DFT results

ordered MgSnTe₀.₂₅S₀.₂₅Se₁.₅ (space group Cm), lattice parameters set to Mg₄Zn₄TeSSe₆ values / HSE06 / calculated band gap Eg: 0.60 eV